Simulation summary

reaction Ni(Me-amd)2* → Ni(Me-amd)* + Me-amd* on Si-terminated NiSi2(111), Me-amd: N,N'-dimethylacetamidinate | r²SCAN+rVV10//rev-vdW-DF2 (remark: this method puts whole depositions too far uphill) | reaction energy (each species adsorbed separately): -1.12 eV
dissociation of adsorbed CH₃CH into adsorbed CH₃ and CH on the Si-terminated NbSi₂(101̄2) surface | optB88-vdW//rev-vdW-DF2 (remark: not checked against measurements) | reaction energy (each species adsorbed separately): -0.44 eV
reaction SiHOC(CH3)(CHC(CH3)(O))* → SiOC(CH3)(CHC(CH3)(O))* + H* on Ni/Si-terminated NiSi(010) (axes b < a < c) | r²SCAN+rVV10//rev-vdW-DF2 (remark: not checked against measurements) | reaction energy (each species adsorbed separately): -0.28 eV
decomposition of surface-bound SiHCl₃ to surface-bound SiHCl₂ and chlorine adatom on Ru(0001) | optB88-vdW//rev-vdW-DF2 (remark: not checked against measurements) | reaction energy (each species adsorbed separately): -2.57 eV
decomposition of surface-bound AlF₃ to surface-bound AlF₂ and fluorine adatom on Mo(110) | optB88-vdW//rev-vdW-DF2 (remark: this method puts whole depositions too far uphill) | reaction energy (each species adsorbed separately): 0.46 eV
Si(111):F with one F per top Si, etch step (*Si)SiF3 + F(g) → *Si• + SiF4(g) (F• breaking the last Si-Si back bond; once the site has reacted with 2 F2), 1.15 nm² cell | HSE06-D3(BJ)//r²SCAN+rVV10 (remark: not checked against measurements; an adsorbed atom starts beneath the surface) | reaction energy (from the separated reactants to the separated products): -4.70 eV
cyclo[CH₂CH₂CH₂CH₂CH₂]* → cyclo[CH₂CH₂CH₂CH₂CH]* + H* on Al/Sc-terminated Al₃Sc(111) | RPBE//rev-vdW-DF2 (remark: not checked against measurements) | reaction energy (each species adsorbed separately): 0.52 eV
clean TiN(100), reaction RuO4 → RuO3* + O* at a full inhibitor layer of 1,3-dimethylimidazol-2-ylidene (bound by IMe → C5H7N2* + ½ H2; 3.4 per nm²), 1.78 nm² cell | rev-vdW-DF2//r²SCAN+rVV10 (remark: not checked against measurements; its electronic state is in doubt; other bonds change too) | reaction energy (from the separated reactants to the adsorbed products): -5.07 eV
amorphous SiO₂ with 4.1 OH per 100 Å² of surface, reaction [CO2]H* + RuO4 → [CO2]ORuO2(OH)* at a full inhibitor layer of HCOOH (bound by HCOOH + OH* → CHO2* + H2O; 4.1 per nm²), 1.45 nm² cell | optB88-vdW//r²SCAN+rVV10 (remark: not checked against measurements; one patch of a glass that a learned potential made; the slab has a lower form) | reaction energy (from the separated reactants to the adsorbed products): -2.03 eV
elementary step AlBrCl* + * → AlBr* + Cl* on Al₃Ta(110) with Al termination | r²SCAN+rVV10//rev-vdW-DF2 (remark: this method puts whole depositions too far uphill; the surface itself rearranges) | reaction energy (each species adsorbed separately): 0.65 eV
the reaction HCOOH* → HCO* + OH* on Ir(211) | rev-vdW-DF2 (remark: not checked against measurements) | reaction energy (each species adsorbed separately): -0.89 eV
reaction HBr* → Br* + H* on Si-terminated C54-TiSi2(111) precovered with 18.4 Si per nm², 1.36 nm² cell | optB88-vdW//rev-vdW-DF2 (remark: not checked against measurements; the surface itself rearranges; the layer rearranges into a lower form than its reference; an adsorbed state may be short-lived; the layer is metastable) | reaction energy (each species adsorbed separately): -2.39 eV
CCCC* → 2 C2* on the Si-terminated (112) surface of tetragonal MoSi₂ | rev-vdW-DF2 (remark: not checked against measurements) | reaction energy (each species adsorbed separately): 1.04 eV
the reaction CH2* + O* → CH* + OH* on Rh(111) | optB88-vdW//rev-vdW-DF2 (remark: not checked against measurements) | reaction energy (each species adsorbed separately): -0.30 eV
amorphous Al2O3 with 7.2 OH per nm², reaction O-H* + Mo(PhEt)2 → O-Mo(PhEt)(PhEt·H)* (Mo(PhEt)2 = bis(ethylbenzene)molybdenum) at a full inhibitor layer of bis(dimethylamino)dimethylsilane (bound by SiMe2(NMe2)2 + H* → SiC4H12N* + C2H7N; 1.8 per nm²), less one molecule per cell,, 1.11 nm² cell | rev-vdW-DF2//r²SCAN+rVV10 (remark: not checked against measurements; one patch of a glass that a learned potential made; the slab has a lower form) | reaction energy (from the separated reactants to the adsorbed products): -0.14 eV
otherwise clean Si(001)-2×1, with one C atom in the nearest like top site that isn't bonded to the site, reaction Cl* + H* → HCl(g) (recombinative desorption) at neighbouring atoms of two dimers in one row (Si-Cl and Si-H), 2.36 nm² cell | RPBE//r²SCAN+rVV10 (remark: not checked against measurements; a state with two lone dangling bonds may have a lower, spin-polarized form) | reaction energy (to the separated products): 2.08 eV
the reaction SiHCl3* → SiHCl2* + Cl* on Si-terminated TaSi2(10-12) | r²SCAN+rVV10//rev-vdW-DF2 (remark: not checked against measurements) | reaction energy (each species adsorbed separately): -1.08 eV
rutile TiO₂(110) slab chlorinated to 2.6 terminal Cl and 2.6 bridging Cl per square nanometer, etch step *TiCl2 + *O + HF(g) + H2O(g) → *TiCl2-F + *O-H + H2O(g) (HF splitting its H-F bond over TiCl2 and O, with H2O as the proton's relay), at a site where one Ti atom starts bonded to O at 1.83, O at 1.84, O at 1.96, O at 2.01, Cl at 2.47, Cl at 2.50 Å, 1.15 nm² cell | RPBE//r²SCAN+rVV10 (remark: not checked against measurements; includes the strain of a crowded layer; other bonds change too; sensitive to the slab's thickness; the product isn't quite the equation's) | reaction energy (from the separated reactants to the separated products): 0.23 eV | reaction energy (from the separated reactants to the adsorbed products, before desorption): -0.13 eV | desorption energy of the gaseous product: 0.36 eV
surface step CH₃N(C)CH₂* + O* → CH₃N(C)CH* + OH* on the (110) face of tungsten | rev-vdW-DF2 (remark: not checked against measurements) | reaction energy (each species adsorbed separately): 0.83 eV
amorphous HfO₂ with 6.7 OH per 100 Å² of surface, reaction InMe3 → InMe2* + Me* (InMe3 = trimethylindium), 1.19 nm² cell | optB88-vdW//r²SCAN+rVV10 (remark: not checked against measurements; one patch of a glass that a learned potential made) | reaction energy (from the separated reactants to the adsorbed products): -0.88 eV
wurtzite CoO(0001) with 5.7 bridging OH per nm² (a model of cobalt's native oxide), reaction HfCl4 → HfCl3* + Cl*, 1.40 nm² cell | HSE06-D3(BJ)//r²SCAN+rVV10 (remark: not checked against measurements) | reaction energy (from the separated reactants to the adsorbed products, with the surface annealed): -3.79 eV
reaction tmeda* → CH3N(CH3)CH2CHN(CH3)CH3* + H* on Si-terminated CoSi2(111), tmeda: tetramethylethylenediamine | rev-vdW-DF2 (remark: not checked against measurements) | reaction energy (each species adsorbed separately): 0.04 eV
clean (111) facet of Cu, reaction tBuCOOH → C5H9O2* + H* (by C-H scission; tBuCOOH = pivalic acid), 0.88 nm² cell | RPBE//r²SCAN+rVV10 (remark: not checked against measurements) | reaction energy (from the separated reactants to the adsorbed products, with the surface annealed): 1.84 eV
the reaction SiBr3N(CH3)2* → SiBr2N(CH3)2* + Br* on Si-terminated TiSi(210) (axes b < c < a) | r²SCAN+rVV10//rev-vdW-DF2 (remark: not checked against measurements) | reaction energy (each species adsorbed separately): -1.52 eV